Simulation summary

* monoclinic Cr4Mn2Zn3C3 (space group #15): r²SCAN DOS(E_F) 0.45 per eV per atom
* rhombohedral Pt3Te8 (space group #148): r²SCAN+rVV10 DOS(E_F) 0.51 per eV per atom
* hexagonal Y5AuSn3 (space group #193): r²SCAN DOS(E_F) 0.66 per eV per atom
* monoclinic LaMn10Si2 (space group #5): r²SCAN DOS(E_F) 0.75 per eV per atom